Computed values

formula & space group & case & functional & remark & result \\
\hline
Sc2FeBiO6 & R3 & - & GGA-PBEsol & - & harmonic mean of the directional hole effective masses 2.668 m_e; highest spin moment of any atom 3.938 μB \\
AlBN$_{2}$ & Cm, #8 & (100) in-plane biaxial strain of -0.8% & GW (G₀W₀@PBE) & - & calculated electronic band gap 4.5 eV \\
RbNaBeF4 & P63 & - & SevenNet-0 (machine-learned potential) & - & heat of formation -3.0 eV atom⁻¹ \\
GeIn$_{2}$Te$_{4}$ & - & two-dimensional crystal & PBEsol+SOC & - & calculated electronic band gap 0.0 eV \\
AgNi$_{2}$Al & P3m1, #156 & under biaxial strain of -3.6% in the (10$\bar{1}$0) plane, other dimensions fixed & GGA-PBE & - & DOS within ~0.2 eV of E$_{F}$ 0.869 states/eV per atom; average Fermi velocity 2.714 10⁵ m/s; spin polarisation of the electronic states near the Fermi level -19.66 %; highest spin moment of any atom 0.171 μB; strain energy E$_{s}$ 37.33 meV/atom; half-trace of the in-plane stress tensor (compression negative) -13.31 GPa \\
B$_{4}$P$_{2}$AsSb & Pmm2, #25 & +2% [001] uniaxial strain & DFT-LDA & - & mean atomic volume 13 Å^3/atom \\
K$_{2}$Se$_{3}$ & Cmc2$_{1}$, #36 & (010) in-plane biaxial strain of -3% & PBE+D3(BJ) & doubtful & effective mass of electrons 0.59 m_e \\
ordered Ta$_{0.5}$Nb$_{0.5}$P & Imm2, #44 & Imm2 ordering, 17% unlike pairs & GGA-PBEsol & - & mean atomic volume 16 Å^3/atom \\
GaAlO3 & R32 & +1.5% biaxial strain in the (0001) plane & GGA-PBEsol & - & strain energy E$_{s}$ 6.091 meV/atom; half-trace of the in-plane stress tensor (compression negative) 7.315 GPa \\
α-LiAlO$_{2}$ & - & (0001) in-plane biaxial strain of -1.2% & GGA-PBE & without LO-TO splitting & maximum zone-center phonon frequency (no LO-TO splitting) 720 cm⁻¹ \\
Y$_{2}$Al$_{3}$BN$_{6}$ & P3m1, #156 & lattice parameters set to Sc$_{2}$Al$_{3}$BN$_{6}$ values & HSE & - & calculated minimum vertical band gap 2.797 eV \\
WMoO6 & Amm2 & -1% biaxial strain in the (001) plane & r²SCAN & - & mean atomic volume 14 Å^3/atom \\